First-principles data

According to r2SCAN on r2SCAN+rVV10 geometries, the reaction Nb-O + CH3OH → Nb-OCH3 + H-O of one molecule with one Nb-O bond in Nb$_2$O$_5$ glass (one bond chosen as representative, 2.15 Å long, coordination 6 O at the attacked Nb and 3 Nb at the leaving O, angles to the bond at that O 118° and 131°) (remark: not checked against measurements; a learned potential made the glass; other bonds change too; the search is unsure in glasses with a metal) has a ΔE(free molecule + empty glass → pre-reaction complex) of 0.76 eV.

According to ωB97M-V//r2SCAN+rVV10, SiH$_3$ on clean monoclinic HfO$_2$($\bar{1}$11) (0.76 intact molecules per nm²) (remark: not checked against measurements) has an E$_{ads}$ (negative for stable adsorption) of -1.60 eV.

According to r²SCAN, H_i near the a-Al$_2$O$_3$/a-Si$_3$N$_4$ interface (host a-Al$_2$O$_3$, depth from interface 1: 4.6 Å, bonded neighbors: 1 O at q = +1, 1 Al at q = -1, Fermi level: VBM of a-Si$_3$N$_4$, reservoir: H$_2$ molecules) (remark: one site in one model; its depth differs with its charge; not checked against measurements) has a formation energy of the defect with charge q = +1 of -0.24 eV.

According to HSE06 on r2SCAN geometries, an O atom (bonded to 3 Ga; 3.63 Å from the defect) at interstitial H (charge -1; as a hydroxyl; nearest metals Ga at 2.4 Å, Ga at 2.5 Å, Ga at 2.6 Å, Ga at 2.6 Å and Ga at 2.9 Å) in Ga$_2$O$_3$ in the amorphous phase (remark: such values missed their lab check; a learned potential made the glass; metals trap two of the electrons; includes a lasting rearrangement of the glass) has a ¹⁷O NMR quadrupolar coupling parameter C_Q of 6.11 MHz.

According to r²SCAN, an O atom (bonded to 3 Ga; 3.36 Å from the defect) at an O vacancy holding one H (charge -1; as H on metal; the missing O was bonded to 3 Ga; nearest metals Ga at 1.8 Å, Ga at 1.8 Å, Ga at 1.9 Å, Zn at 3.6 Å and Ga at 3.6 Å) in a-GaZnO (Ga:Zn = 5:1) (remark: not checked against measurements; a learned potential made the glass; metals trap two of the electrons; without the cell's charged background, about 0.2 eV higher per unit of positive charge; with the core hole its sign may differ) has an initial-state O 1s core-level shift (CLS) from the mean O binding energy in the defect-free film of -0.40 eV and an initial-state contribution to the O 1s binding energy shift, referenced to the same atom with no defect present of -0.41 eV.

At the PBEsol level, an ordered alloy with Zn on 1 of 16 W sites in W in Im-3m (neutral W15Zn cell of symmetry Pm-3m, in tension along [100], other stresses relaxed) shows a σ$_{true}$ at 1% tensile strain of 3.62 GPa, a σ$_{true}$ at 2.5% tensile strain of 8.58 GPa, a σ$_{true}$ at 5% tensile strain of 15.5 GPa, a σ$_{true}$ at 7.5% tensile strain of 20.5 GPa, a σ$_{true}$ at 10% tensile strain of 23.0 GPa and a σ$_{true}$ at 12.5% tensile strain of 23.8 GPa.

At the optB88-vdW//rev-vdW-DF2 level, O$_3$/Rh(100) (remark: the same calculation in rev-vdW-DF2 missed its lab check; a stray imaginary mode, so a lower structure may lie near; some starts fell apart, so it may be short-lived) shows an adsorption energy (negative values indicate binding) of -3.22 eV and an E$_{form}$ using H$_2$O gas and H$_2$ gas as references of 5.30 eV.

According to r2SCAN ΔSCF on r2SCAN+rVV10 geometries, a surface O atom (bonded to Si, and to Si of the adsorbate; level with the adsorbate-free surface's top heavy atom) beside the adsorbed product of the step O-SiH(NMe2)2* + O3 → O-SiH(NMe2)(NMeCH2-OOOH)* (earlier: SiH(NMe2)3 binds at O-H and loses NMe2 as HNMe2) on α-cristobalite SiO2(101) with 4.9 single silanols per nm² (coverage 0.61 per nm²) (remark: its lab check passed, but had no case like this; the product may have lower forms) has an O 1s binding energy (referenced to the vacuum level of the adsorbate-free surface, calibrated to one measured line) of 537.78 eV, a ΔE$_B$(O 1s) relative to the substrate line of -0.20 eV, an initial-state component of the O 1s binding energy shift with respect to the substrate line of -0.10 eV and a final-state component of the O 1s CLS (referenced to the substrate line) of -0.10 eV.

At the harmonic transition-state theory on RPBE//rev-vdW-DF2 level, Al(CH$_3$)$_3$* → Al(CH$_3$)$_2$* + CH$_3$* on RuAl(100) with Al termination and a CH$_3$ precoverage of 6.5 per nm² (1.07 nm² surface supercell) (remark: the layer rearranges into a higher form than its reference, and a lower one may exist; an adsorbed state may be short-lived; only an estimate, as no saddle converged) shows a log10 of the site-normalized backward rate constant in s⁻¹ at unit coverages, 300 °C of 6.2.

At the r2SCAN+rVV10 level, the etch step (*Si)(*SiH)SiF2 + H2O2(g) → (*SiH)SiF2(OH) + *Si(OH) (H2O2 breaking the Si-Si back bond; once the site has reacted with 1 HF) on H-terminated Si(110) (one H per surface Si atom) (1.25 nm² supercell) (remark: not checked against measurements) shows an initial-state adsorption energy E$_{ad}$ (negative for binding) of -0.36 eV and a product energy minus the sum of the isolated reactant energies of -5.91 eV.

According to LAK with a full core hole on r2SCAN geometries, an O atom (neighbours Ga at 1.84 Å (which has 5 O), Ga at 1.86 Å (4 O), Ga at 1.96 Å (3 O); 2.85 Å from the defect) at an O vacancy (charge 0; the missing O was bonded to 3 Ga; nearest metals Ga at 1.5 Å, Ga at 1.9 Å, Ga at 2.2 Å, Ga at 3.1 Å and Zn at 3.4 Å) in a-GaZnO (Ga:Zn = 2:1) (remark: such values missed their lab check; a learned potential made the glass; includes a lasting rearrangement of the glass) has an E$_{onset}$(with defect) − E$_{onset}$(without defect) for the same atom's O K-edge absorption of -0.84 eV and an O K-edge NEXAFS centroid shift referenced to the same atom without the defect of -0.09 eV.

According to r2SCAN with a full core hole, an O atom (of a hydroxyl; neighbours In at 2.19 Å (which has 6 O), In at 2.23 Å (5 O), In at 2.23 Å (5 O); H at 0.986 Å; 0.99 Å from the defect) at interstitial H (charge +1; as a hydroxyl; nearest metals Zn at 2.3 Å, In at 2.6 Å, In at 2.7 Å, In at 2.7 Å and In at 2.8 Å) in a-InZnO (In:Zn = 2:1) (smeared by 1 eV, energy axis anchored to the peak position measured for ZnO) (remark: such values missed their lab check; a learned potential made the glass; the structure isn't a minimum in HSE06) has an oxygen K-edge XAS onset (0.25 Mb cross-section threshold) of 533.43 eV, an E$_{centroid}$ (O K-edge XAS, 528–548 eV) of 539.64 eV, a 1st peak energy in O K-XANES (of 4 peaks) of 535.0 eV, an energy of the 2nd of 4 peaks in the O K-edge XANES of 537.1 eV, an energy of the 3rd of 4 absorption maxima at the oxygen K edge of 539.4 eV and an O K-edge XANES peak energy (peak 4 of 4) of 547.1 eV.

According to ωB97M-V//ωB97X-D3(BJ), the reactant complex of the gas-phase oxidative addition Rh(EtCp) + SiHCl3 → RhH(SiCl3)(EtCp) (triplet) (remark: not checked against measurements) has a relative enthalpy at 298 K (vs. separated reactants) of -62.5 kJ/mol.

According to r2SCAN with half a core hole, an O atom (neighbours Ga at 1.93 Å (which has 4 O), Zn at 2.02 Å (4 O), Zn at 2.02 Å (4 O), In at 2.11 Å (4 O); 3.98 Å from the defect) at an O vacancy (charge 0; the missing O was bonded to 1 In, 2 Ga and 1 Zn; nearest metals In at 1.6 Å, Ga at 2.0 Å, Zn at 2.1 Å, Ga at 2.2 Å and Zn at 3.6 Å) in amorphous mixed oxide of indium, gallium and zinc in the atomic proportions 1:3:2 (smeared by 1 eV, energy axis anchored to the peak position measured for ZnO) (remark: such values missed their lab check; a learned potential made the glass) has an oxygen K-edge XAS onset (0.25 Mb cross-section threshold) of 532.23 eV, an E$_{centroid}$ (O K-edge XAS, 528–548 eV) of 539.10 eV, a 1st peak energy in O K-XANES (of 3 peaks) of 536.3 eV, an energy of the 2nd of 3 peaks in the O K-edge XANES of 539.9 eV and an energy of the 3rd of 3 absorption maxima at the oxygen K edge of 543.7 eV.

At the HSE06 on r2SCAN geometries level, an O atom (bonded to 3 In and 1 Zn; 3.48 Å from the defect) at an O vacancy with one H 2.1 Å away (charge -1; as H on metal; the missing O was bonded to 2 In and 1 Ga; the metals nearest to the vacant site are Ga at 1.5 Å, In at 1.7 Å, In at 2.3 Å, Ga at 3.8 Å and In at 3.9 Å) in amorphous mixed oxide of indium, gallium and zinc in the atomic proportions 2:1:1 (remark: such values missed their lab check; a learned potential made the glass; metals trap two of the electrons, and in HSE06 such forms are almost never as stable as charge +1) shows a ¹⁷O NMR quadrupolar coupling parameter C_Q of -2.24 MHz.

According to r²SCAN, a complex of an arsenic substitutional on nitrogen and a boron substitutional on gallium (As$_{\mathrm{N}}$–B$_{\mathrm{Ga}}$) in GaN (μ$_{tot}$(q = +1) = 1 μB, μ$_{tot}$(q = 0) = 0 μB) (remark: from an extrapolated curve; such barriers missed their lab check, and real ones can be far lower) has a ΔE$_b$ for e⁻ capture (Marcus), initial charge state +1 of 1.52 eV, a classical activation energy for hole capture at charge 0, from the CC diagram of 0.02 eV and an E$_b$ (Marcus), hole capture, q = 0 of 0.03 eV.

According to r2SCAN ΔSCF on r2SCAN+rVV10 geometries, a Cl atom (bonded to 3 Mo of the surface) of reacted SiH3Cl (split into SiH2 (on Mo), H (on Mo) and Cl (on Mo)) on adsorbate-free Mo(110) (surface coverage 0.89 nm⁻²) (remark: its lab check passed, but had no case like this; other products may be lower) has a Cl 2p3/2 core-level binding energy (CLBE, Fermi-level reference, aligned to one measured peak) of 199.36 eV.

According to r2SCAN+rVV10, polar orthorhombic Hf$_{0.5}$Zr$_{0.5}$O$_2$ (No. 29) with 3.12% of the anions replaced by N and 1.56% of the O sites vacant to balance charge ((001) epitaxial film, biaxial strain of 0%, alloy modelled by one Hf$_{16}$Zr$_{16}$O$_{61}$N$_2$ SQS, spatially uniform switching where the spacer layers turn polar and the polar layers turn into spacers) has a mean distance moved by the anions relative to the cations of 0.553 Å and an effective charge of an anion over its travel of -1.99 e.

At the r²SCAN level, the Σ35 (513)[11-2] symmetric tilt grain boundary in fcc Cu (extension normal to the interface at 0 K, in-plane cell vectors frozen, 40-site bicrystal, minimum width 4.4 Å, interfaces 12 Å apart, 450 eV kinetic energy cutoff, strain relative to the solute-free bicrystal length, tensile stress positive) shows a normal stress σ$_n$ (ε = 0%) of -0.2 GPa, a normal stress σ$_n$ (ε = 3%) of 5.1 GPa, a normal stress σ$_n$ (ε = 6%) of 9.4 GPa, a normal stress σ$_n$ (ε = 9%) of 12.6 GPa, a normal stress σ$_n$ (ε = 12%) of 14.8 GPa and a normal stress σ$_n$ (ε = 15%) of 16.3 GPa.

At the LAK on r2SCAN geometries level, the R3m phase of InGaZnO$_4$ with hafnium impurities occupying 4% of the zinc lattice sites (4.9×10²⁰ per cm³) (layered Ga/Zn ordering, periodically repeated neutral impurities, r2SCAN lattice of the pure host crystal, spin-orbit coupling not included) (remark: the same calculation in HSE06 missed its lab check) shows a computed change in E$_g$ on adding as many electrons to the undoped host in jellium of 0.012 eV, an absorption-edge upshift ΔE (undoped host + jellium, same electron concentration n) of 1.133 eV, a m*$_{opt}$ (undoped host + jellium, same electron concentration) of 0.415 m_0 and a bare plasma energy of the jellium-doped host at the same electron density of 1.81 eV.

According to r2SCAN-D4//ωB97X-D3(BJ), the gas-phase oxidative addition WCp2 + GeH4 → WH(GeH3)Cp2 (remark: the same calculation in ωB97M-V missed its lab check on activation energies; strong spin-orbit coupling is left out) has an activation enthalpy ΔH‡ at 298 K for the triplet pathway from isolated reactants of 36.1 kJ/mol.

At the optB88-vdW//rev-vdW-DF2 level, Al(iPr-amd) adsorbed on Al-terminated NiAl(100) (iPr-amd: N,N'-diisopropylacetamidinate) (remark: the same calculation in rev-vdW-DF2 missed its lab check) shows a formation energy relative to Al(s), CH$_4$(g), NH$_3$(g) and H$_2$(g) of 3.78 eV.

According to PBEsol ΔSCF on r2SCAN geometries, an O atom (bonded to 1 W at 1.96 Å and 2 Hf at 2.04 to 2.36 Å; 2.4 Å from the defect's centre; 2.2 Å into the monoclinic HfO2(010) from the electrode's outer plane) at interstitial O (1.3 Å outside the electrode's outer plane) in a stack of m-HfO$_2$(010) between two W(110) contacts (5.6 extra O/nm²) (remark: atoms' shifts narrowly missed their lab check; one small model of the interface; the oxide's binding energies are probably too high) has an O 1s XPS peak position in binding energy (E$_F$ = 0, calibrated to one measured peak) of 530.27 eV.

According to optB88-vdW//rev-vdW-DF2, SiCl$_4$_ad on the Si termination of tetragonal WSi$_2$(112) already bearing W adatoms at an areal density of 18.5 nm⁻² (1.24 nm² surface supercell) (remark: the same calculation in rev-vdW-DF2 missed its lab check on clean surfaces; an adsorbed state may be short-lived; it may split as it lands; the layer is metastable; it binds differently on the clean surface) has a ΔE$_{ads}$ relative to the clean surface (positive = weaker adsorption) of -0.89 eV.

According to r²SCAN, an O atom (bonded to 1 In and 2 Ga; 3.90 Å from the defect) at interstitial H (charge +1; as a hydroxyl; nearest metals In at 2.6 Å, In at 2.8 Å, In at 2.8 Å, Ga at 3.3 Å and In at 3.6 Å) in a-InGaO (In:Ga = 2:1) (remark: not checked against measurements; a learned potential made the glass; without the cell's charged background, about 0.2 eV higher per unit of positive charge; with the core hole its sign may differ) has an initial-state O 1s core-level shift (CLS) from the mean O binding energy in the defect-free film of 0.13 eV and an initial-state contribution to the O 1s binding energy shift, referenced to the same atom with no defect present of -0.04 eV.

At the r²SCAN level, a complex of a beryllium substitutional on gallium and gallium on the arsenic site (Be$_{\mathrm{Ga}}$–Ga$_{\mathrm{As}}$) in GaAs (charge -1, C3v symmetry, local vibrational mode: the 2nd highest of 2) (remark: may lie within the host's longitudinal optical band) shows a harmonic vibrational wavenumber of 300 cm^-1 and a harmonic frequency calculated in the 64-atom host supercell with one k-point of 294 cm^-1.

At the rev-vdW-DF2 level, the elementary step CH$_3$OH* → CH$_3$O* + H* on CO-covered Ru(10$\bar{1}$5) with 8.9 preadsorbed CO per nm² (1.35 nm² surface supercell) (remark: this method missed its lab check on clean surfaces' barriers; the layer rearranges into a higher form than its reference, and a lower one may exist; the search may have missed a lower arrangement of the layer; any barrier to entering the layer is left out) shows a transition-state energy relative to the gas-phase reactant of -0.34 eV.

At the DD-r2SCAN level, a complex of nitrogen on the oxygen site and an oxygen vacancy defect (N$_{\mathrm{O}}$–Vac$_{\mathrm{O}}$) in Si$_2$N$_2$O in Cmc2$_1$, no. 36 (lowest formation energy configuration for each q) (remark: its two charges lie on unlike sites or axes; not checked against measurements) shows a charge-state transition level (+1/0) referenced to the VBM of 2.61 eV, a pressure derivative of the (+1/0) level position above the valence-band maximum of -87 meV/GPa and a pressure coefficient of the (+1/0) transition level relative to the conduction band, as depth below the CBM of 150 meV/GPa.

According to RPBE, a complex of a tantalum substitutional on tungsten and hydrogen in an interstitial position (Ta$_{\mathrm{W}}$–H$_{\mathrm{i}}$) in 2H-WSe$_2$ (2H polytype, at the measured lattice, charge 0, C2v symmetry, local vibrational mode: the 3rd highest of 3) has a harmonic vibrational wavenumber of 745 cm^-1.

According to PBE0-D3(BJ)/SMD//B3LYP-D4, HF-induced splitting of AlF$_2$(H$_2$O)-NHAl(OH)$_2$(H$_2$O) (AlN model cluster) at its Al–N bond with H$_3$O⁺ as co-reactant under aqueous conditions (3 additional explicit water molecules, 1 M preassociated etchant, incoming ligand binds to the metal first) (remark: this method missed its lab check; the metal has fewer neighbors than in many solids, so may react far more easily than its film; the metal may hold too few waters; ωB97M-V's barriers on metals are below measured ones; forms with a further bridge, which can be much lower, were left out) has a Δ‡G at 25 °C (greatest increase from the reactants or any preceding local minimum) of 50.8 kJ/mol and a log10 of the Eyring rate constant per bond (s⁻¹) at 25 °C and 1 M preassociated etchant of 3.9.

According to HSE06-D3(BJ)//r2SCAN+rVV10, the reaction Bi (adatom) + Si (top layer) → Bi (top layer) + Si (adatom) (incorporation of an adatom) on clean Si(001)-2×1, strained by −3.0% in its plane (2.22 nm² cell) (remark: not checked against measurements) has an energy of incorporation, negative when favorable of -0.25 eV.

At the HSE06 (relaxed in HSE06) level, interstitial H in amorphous Al-Sn-Zn oxide (Al:Sn:Zn = 1:2:4) (12 sampled sites that can trap electrons, Fermi level at the conduction band minimum) (remark: a learned potential made the glass; not checked against measurements) shows a site fraction with stable q = +1 of 83 % and a site fraction with stable q = -1 of 17 %.